Relaxed structures from a DFT study of interstitial H near the interface of amorphous La2O3 on amorphous HfO2

They can include metastable forms and reference structures, such as a clean host or a free molecule. Learned potentials proposed many of the starting structures, and made any amorphous part.

A periodic cell (HHf80La72O268, charge -1), relaxed in HSE06:
421
Lattice="11 11 0 -11 11 0 0 0 24.8596" pbc="T T T"
La -9.022 9.162 0.124
La 1.977 9.167 0.112
La 1.193 4.667 0.304
O 4.43 6.157 0.295
La 1.2 15.676 0.298
O 4.43 17.155 0.305
Hf -1.331 7.12 0.358
O -2.718 13.175 0.369
O 8.289 13.175 0.369
Hf -1.326 18.121 0.361
O 0.577 7.396 0.88
La -3.416 10.534 0.906
La 7.589 10.533 0.904
O -10.271 10.835 0.881
O 0.732 10.843 0.876
O 0.581 18.389 0.892
La -6.615 12.933 1.093
La 4.397 12.933 1.096
O -2.163 19.515 1.449
O 0.321 3.005 1.495
La -3.395 4.357 1.476
O -2.162 8.508 1.462
O 0.319 14.018 1.493
La -3.402 15.354 1.477
O -5.103 8.585 1.581
O 5.902 8.587 1.568
O -1.468 5.604 1.703
O -1.489 16.619 1.715
O -8.106 8.558 2.077
O 2.893 8.554 2.061
O -4.971 11.597 2.269
O 6.034 11.599 2.27
O 3.747 3.776 2.361
O 3.783 14.768 2.375
La 4.036 5.96 2.821
La 4.04 16.959 2.835
La -10.215 11.78 2.98
La 0.787 11.786 2.972
O -4.625 16.713 3.04
O -4.613 5.715 3.052
O -7.726 11.832 3.101
O 3.277 11.82 3.127
La -6.436 9.779 3.24
La 4.571 9.769 3.22
La 0.798 7.96 3.33
La -3.316 7.713 3.442
O -1.475 11.198 3.443
O 9.528 11.187 3.446
La -3.298 18.698 3.424
La 0.826 18.961 3.364
O -2.83 3.488 3.549
O -2.838 14.493 3.554
La -0.369 4.26 3.691
O 1.587 5.872 3.747
La -0.36 15.266 3.678
O 1.598 16.859 3.73
La -3.414 12.261 4
La 7.596 12.256 4.002
O 1.004 2.581 4.528
O -1.268 7.867 4.465
O -4.431 9.377 4.515
O 6.579 9.364 4.494
O -9.874 10.02 4.485
O 1.109 10.006 4.454
O 1.024 13.584 4.515
La -7.516 13.743 4.525
La 3.504 13.744 4.53
O -1.257 18.864 4.459
O 4.276 4.935 5.004
O -7.156 8.248 5.044
O 3.849 8.247 5.021
O 4.285 15.939 5.015
O -5.219 13.27 5.248
La -4.407 4.534 5.269
O 5.805 13.281 5.261
La -4.424 15.527 5.273
La -1.119 10.083 5.674
La 9.898 10.078 5.689
O -3.681 6.665 5.82
O -3.674 17.657 5.799
O -0.924 4.383 5.862
O -0.897 15.382 5.854
La 2.668 10.432 6.211
O -2.59 11.856 6.169
O 8.442 11.865 6.172
La 2.6 6.39 6.288
La -8.327 10.421 6.279
La 2.612 17.384 6.331
O 0.684 7.64 6.518
La 5.677 8.239 6.543
O 0.686 18.635 6.506
La -1.393 6.571 6.616
La -5.342 8.235 6.588
La -1.392 17.564 6.607
O -8.143 12.94 6.716
O 2.875 12.931 6.725
La 0.558 2.624 6.905
La 0.561 13.63 6.885
O 5.079 10.474 7.111
O 0.589 10.875 7.134
O -5.94 10.451 7.166
O -10.419 10.86 7.184
La -4.472 12.237 7.396
La 6.572 12.243 7.404
O 1.703 4.543 7.61
O 1.72 15.525 7.636
O -1.859 8.827 7.654
O -1.863 19.816 7.651
O 4.323 5.893 7.835
O 3.052 8.739 7.845
O -7.956 8.69 7.879
O -4.53 14.555 7.927
O 4.33 16.852 7.863
O 6.473 14.541 7.958
La -7.094 14.542 8.261
La 3.924 14.507 8.26
La 0.642 8.875 8.522
La 0.642 19.825 8.542
O -1.391 5.965 8.899
O -1.391 16.964 8.887
O -5.077 8.165 9.116
O 5.919 8.191 9.066
O 0.563 2.395 9.338
O 0.516 13.36 9.284
La 4.355 10.005 9.358
La -6.645 9.968 9.47
O -3.569 11.3 9.495
O 7.451 11.291 9.509
O -6.596 12.43 9.536
La -3.277 4.814 9.578
O 4.475 12.39 9.559
La -3.27 15.797 9.573
La -2.947 9.021 9.666
La 8.054 9.006 9.667
La 0.567 4.944 9.87
La 3.927 6.691 9.91
La 0.527 15.897 9.895
O 1.654 7.147 9.997
O -8.928 10.32 10.028
O 2.094 10.352 10.005
La 3.898 17.588 9.968
O 1.629 18.06 9.991
La -1.282 12.041 10.188
La 9.75 12.023 10.197
O 2.916 4.281 10.298
O -0.751 9.688 10.346
O 2.883 15.06 10.356
O -0.764 20.636 10.372
O -1.866 3.369 10.538
O -1.747 14.453 10.541
La -8.823 12.42 10.746
La 2.144 12.459 10.679
O -5.053 15.09 11.109
O 5.901 15.095 11.118
La -4.943 12.734 11.286
La 6.137 12.795 11.299
O -7.204 8.421 11.508
O 3.926 8.65 11.545
La 1.316 8.877 11.75
O -3.128 16.96 11.742
O -3.14 5.93 11.771
La 1.312 19.832 11.757
H -6.374 10.807 11.867
O -2.63 12.244 12.1
O 8.354 12.194 12.121
O 0.076 1.361 12.21
O 4.498 5.98 12.243
O 0.111 12.358 12.202
O 7.656 9.549 12.321
O -3.304 9.579 12.31
O 4.403 16.866 12.349
O 0.843 4.7 12.369
O -0.236 7.2 12.381
O 3.842 12.664 12.367
O -7.2 12.982 12.402
O 0.918 15.668 12.413
O -0.22 18.124 12.383
La 3.131 4.121 12.684
Hf -4.644 5.144 12.818
La 3.12 14.931 12.764
Hf -4.613 16.155 12.791
La -1.382 3.249 12.873
La -1.38 14.269 12.872
La -2.36 7.697 13.117
O -8.946 10.79 13.141
La -2.332 18.688 13.111
O 2.03 10.709 13.244
Hf -6.791 7.689 13.314
Hf 4.263 7.741 13.284
O 7.2 14.317 13.349
O -3.76 14.37 13.378
O 2.263 7.423 13.48
Hf -2.932 11.033 13.597
Hf 8.051 10.99 13.615
O 6.027 11.782 13.587
O -4.898 11.856 13.572
O 2.208 18.501 13.606
O -4.786 7.193 13.657
O 6.244 7.209 13.677
Hf -7.047 11.374 13.744
Hf 0.704 6.196 13.788
Hf 0.727 17.176 13.823
Hf 3.863 11.384 13.989
Hf 0.423 0.588 14.122
O -1.135 9.899 14.132
O 9.865 9.881 14.117
Hf 0.405 11.587 14.12
O -6.605 9.442 14.384
O 4.409 9.456 14.417
O -5.825 15.38 14.437
O -1.426 1.504 14.532
O -1.429 12.52 14.529
O 5.217 15.364 14.481
O 1.278 2.29 14.63
O 1.328 13.28 14.619
O -0.428 4.592 14.714
O -0.417 15.573 14.73
O 2.351 5.055 14.873
O -3.111 5.858 14.864
Hf -4.718 13.481 14.939
O 2.378 16.015 14.871
O -3.097 16.859 14.863
O -0.687 7.259 15.034
Hf 6.287 13.463 14.954
O -0.687 18.25 15.043
O -6.749 12.861 15.056
O 4.196 12.983 15.081
O -6.568 7.035 15.453
O 4.446 7.068 15.453
O -3.341 8.924 15.461
O 7.659 8.951 15.46
Hf -4.487 7.112 15.735
Hf 6.539 7.123 15.74
O -3.52 11.746 15.67
O 7.487 11.751 15.662
O -8.312 10.832 15.935
O 2.722 10.876 15.919
Hf 1.112 3.724 15.954
Hf 1.114 14.705 15.968
O -2.957 3.288 16.059
Hf 4.104 4.901 16.089
Hf -1.272 8.953 16.072
O -2.938 14.292 16.074
Hf 4.109 15.883 16.113
Hf -1.273 19.952 16.071
Hf -1.599 5.488 16.155
O -0.018 11.018 16.189
O 10.966 11 16.183
Hf -1.598 16.478 16.161
Hf -7.075 9.126 16.383
Hf 3.945 9.105 16.407
O 5.122 11.011 16.503
O -5.883 10.962 16.552
Hf -1.739 12.443 16.659
Hf 9.277 12.441 16.655
O 2.914 3.409 16.801
O -5.553 14.026 16.848
O 0.396 5.662 16.902
O 5.446 14.018 16.875
O 2.898 14.418 16.861
O 0.41 16.653 16.898
Hf -4.166 10.215 17.034
Hf 6.834 10.245 17.037
O -2.243 7.216 17.096
Hf -7.235 12.492 17.107
O -2.267 18.212 17.088
O -0.317 2.894 17.162
O -5.079 5.569 17.193
O -5.268 8.424 17.201
O 2.224 8.374 17.178
O 5.746 8.445 17.211
Hf 3.773 12.523 17.171
O -0.31 13.881 17.169
O -5.082 16.576 17.185
O 2.226 19.358 17.2
O -2.171 10.439 17.443
O 8.825 10.439 17.445
O 3.341 6.034 17.628
Hf -9.554 10.342 17.564
Hf 1.449 10.35 17.562
O 3.343 17.021 17.64
O -0.145 8.956 17.751
O -0.152 19.947 17.754
Hf -3.896 14.65 17.855
Hf 7.112 14.653 17.858
O -2.258 4.891 18.031
O -9.147 12.372 18.04
O -2.26 15.89 18.038
O 1.859 12.369 18.062
O -3.085 12.82 18.217
O 7.913 12.817 18.209
Hf 1.435 6.599 18.303
O -7.533 10.286 18.294
O 3.487 10.299 18.273
Hf 1.439 17.607 18.304
O 1.435 4.498 18.999
Hf -6.162 6.25 18.961
Hf 4.836 6.245 18.956
O -4.744 10.277 18.992
O 6.25 10.293 18.99
O 1.427 15.499 19.016
O -0.879 1.043 19.137
O -6.37 12.674 19.13
O 4.625 12.678 19.146
Hf 0.58 2.617 19.154
Hf -2.106 6.523 19.185
O -0.878 12.042 19.155
Hf 0.575 13.623 19.171
Hf -2.109 17.522 19.19
O -2.517 8.503 19.264
O 8.481 8.503 19.26
Hf -1.142 10.007 19.342
Hf 9.858 10.005 19.343
O -4.147 6.517 19.62
O -10.071 10.3 19.592
O 0.936 10.294 19.583
O -4.152 17.517 19.62
O -0.137 6.947 19.657
O -0.14 17.945 19.657
O 4.457 4.554 19.831
O 4.461 15.558 19.841
Hf -6.521 10.785 19.931
Hf 4.475 10.782 19.943
O -3.97 14.419 19.862
O 7.034 14.416 19.863
O 2.717 6.634 20.083
O -6.211 7.915 20.11
O 4.785 7.922 20.093
O 2.714 17.637 20.09
Hf -4.314 8.612 20.172
Hf 6.684 8.613 20.164
O -1.054 3.292 20.313
O -1.057 14.296 20.32
Hf -2.556 12.854 20.356
Hf 8.448 12.853 20.352
O 1.721 2.61 20.84
Hf 2.437 4.668 20.817
O -2.508 10.75 20.81
O 8.495 10.751 20.807
O 1.723 13.608 20.849
Hf -5.737 13.831 20.775
Hf 5.27 13.839 20.79
Hf 2.437 15.671 20.823
O -7.831 9.642 21.177
O 3.163 9.64 21.163
O -1.928 5.856 21.3
O -0.649 9.108 21.265
O -1.929 16.856 21.301
O -0.649 20.105 21.266
O -5.257 9.95 21.412
O 5.74 9.949 21.409
O 0.652 5.199 21.509
Hf -9.761 9.934 21.491
Hf 1.236 9.935 21.487
O 0.652 16.2 21.52
O -4.286 12.686 21.639
O 6.716 12.683 21.643
O 4.129 12.05 21.657
O -6.872 12.051 21.652
Hf 3.616 7.637 21.849
O -3.429 7.935 21.825
O 7.568 7.938 21.817
Hf -0.176 7.011 21.945
Hf -7.384 7.638 21.857
Hf -0.176 18.012 21.944
O -7.262 14.496 22.018
O 3.739 14.496 22.027
Hf -0.885 4.03 22.27
Hf -0.888 15.031 22.276
O -4.877 15.234 22.314
O 6.126 15.233 22.316
O -1.905 2.19 22.416
O 1.547 8.111 22.437
O -1.906 13.19 22.421
O 1.546 19.109 22.443
Hf -3.634 5.937 22.518
Hf -2.417 9.557 22.548
Hf 8.585 9.555 22.545
Hf -3.638 16.936 22.513
O 3.002 5.832 22.58
O 3.003 16.832 22.59
O -5.611 6.676 22.71
O 5.386 6.679 22.697
O -9.904 11.438 22.691
O 1.1 11.434 22.694
Hf -8.51 13.008 22.808
Hf 2.49 13.008 22.816
Hf -6.003 10.704 23.122
Hf 5.003 10.707 23.126
O 0.643 3.115 23.372
O -2.595 4.387 23.426
O -1.284 8.069 23.384
O 0.645 14.115 23.374
O -2.599 15.387 23.425
O -1.285 19.069 23.384
Hf -3.74 13.565 23.496
Hf 7.269 13.564 23.498
Hf 4.513 4.76 23.615
Hf 4.517 15.763 23.621
O -0.377 5.737 23.669
O -6.887 8.811 23.663
O 4.113 8.815 23.654
O -0.38 16.737 23.676
O -4.304 9.429 23.845
O 6.697 9.433 23.838
O -1.919 10.723 23.987
O 9.079 10.727 23.98
O -7.625 11.581 24.124
O 3.381 11.58 24.129
O -4.937 11.976 24.198
O 6.067 11.979 24.203
O 3.077 3.385 24.366
O 3.079 14.386 24.375
O -3.574 6.614 24.466
O -3.579 17.615 24.457
La -0.516 1.421 24.576
La -0.524 12.426 24.577
Hf -5.309 7.739 24.661
Hf 5.689 7.739 24.651
O -5.137 14.624 24.779
O 5.869 14.625 24.78
